Sr2AlBiO6 (space group I4/m) by MACE-MPA-0 (machine-learned potential) (remark: without LO-TO splitting) => highest zone-center phonon 633 cm⁻¹
Y2ScAlO6 (yttrium scandium aluminum oxide) (space group P21/c, #14), La_Y, 1 in 8 by DFT-HSE06 => calculated widest gap near the Fermi level 6.324 eV, calculated gap between filled and empty levels 6.324 eV
In5GaP2As4 (space group P3m1, #156), Si_Ga, 1 in 4 by r2SCAN+D4 (remark: doubtful: the moment doesn't fit the electron count, so bands are partly filled on this k-mesh) => net spin moment of the cell 0.556 μB, largest spin moment on one atom 0.097 μB
Rh2Al2Si (rhodium aluminum silicide) (space group P-3m1, #164) by DFT (LDA) => density of states within about 0.4 eV of the Fermi level 0.393 states/eV per atom
MgNiO3 (magnesium nickel oxide) (space group Pnma, #62), (100) surface, 7.7 Å film by DFT-HSE06 (remark: doubtful: this k-mesh is coarse for a metal) => electron affinity 6.17 eV
intermetallic Hf2Zr3Rh3 (space group Immm, #71), (010) surface, 11.7 Å film by DFT-PBEsol => density of states within about 0.2 eV of the Fermi level 0.921 states/eV per atom
RbScTe2 (rubidium scandium telluride) (space group P63/mmc, #194), (11-20) surface, 4.3 Å film by DFT-PBEsol => electron affinity 3.14 eV
LaCoH6 (lanthanum cobalt hydride) (space group R-3m, #166), Nd_La, 1 in 4 by DFT-r2SCAN => substitution energy 0.91 eV
In5PAsSb3 (space group Imm2) by DFT-r2SCAN => lattice constant a 4.485 Å, lattice constant b 4.485 Å, lattice constant c 31.64 Å, density 5.454 g/cm³, mean distance to the nearest neighbour 2.717 Å, shortest distance between two atoms 2.630 Å
intermetallic Li2Tl (space group Cmcm, #63), Cd_Tl, 1 in 12 by DFT-HSE06 => density of states within about 0.4 eV of the Fermi level 0.260 states/eV per atom
RbAuTe (space group P63/mmc), K substituting for Rb, 1 in 8 by vdW-DF => substitution energy 0.10 eV
intermetallic TaNb4Ga3 (space group I4/mcm, #140), (101) surface, 6.8 Å film by DFT-r2SCAN => work function 3.88 eV
TaSn4S6Se4 (space group P3m1, #156), As_S (site 6 of 6), 1 in 18 by r2SCAN+D3(BJ) => substitution energy 2.07 eV
CdCN2 (space group R-3m), Ti substituting for Cd, 1 in 16 by DFT-r2SCAN => substitution energy -1.78 eV
TiHfCN (space group Pmm2), Bi substituting for Ti (next to 2 C and 4 N), 1 in 8 by rev-vdW-DF2 (remark: doubtful: it includes the strain energy of another functional's geometry) => substitution energy 7.93 eV
intermetallic Mn2Fe2Co (space group R-3m, #166), (10-11) surface, 8.4 Å film by MEAM (force field) => surface energy 1.98 J/m²